Computed values

crystal, symmetry, case, theory, remark, result, expt.
Cs₂RbH₃, "P-3m1, No. 164", -, PBEsol, -, magnetic moment 0.00 μB per atom, -
pseudowollastonite (calcium metasilicate), "C2/c, No. 15", (021) slab, r2SCAN, may be polar, surface energy 1.05 J/m², -
FeAl₂O₄ (iron aluminate), "I4₁/amd, No. 141", -, "PBEsol+U, of the electrons alone, at long wavelengths", -, birefringence 0.045; refractive index 1.923, "FeAl2O4 (hercynite, Fd-3m): refractive index 1.835 (at 589 nm)"
Cr₂S₃ (chromium(III) sulfide), "R-3c, No. 167", temperature: 300, HSE06, -, share of the heat-carrying phonons' scattering that is by four-phonon collisions at 300 K by the Boltzmann equation in HSE06 3.3 %; free path beyond which half of the heat is carried at 300 K by the Boltzmann equation in HSE06 83.4 nm, -
Be5Te4S, I-4, -, r2SCAN, -, magnetic moment 0.00 μB per atom, -
Nb2MoSb2AsTe4, I-42m, -, r2SCAN+rVV10, -, magnetic moment 0.00 μB per atom, -
TmTa₅B₁₂, "P2/m, No. 10", -, r2SCAN, -, density 11.82 g/cm³; states at Fermi level 0.249 per eV per atom, -
Cu12Al4Ge3SiS20, P1, -, r2SCAN, -, formation energy -0.65 eV per atom, -